Calculated properties

Ca$_{4}$Mg$_{3}$In$_{2}$ (P$\bar{3}$m1, no. 164) | r2SCAN | ρ × λ (worst axis): 25.2 ×10⁻¹⁶ Ω m²
La$_{3}$RhSn$_{3}$ (C2/m, no. 12) | r2SCAN | theoretical band gap including spin-orbit coupling: 0.00 eV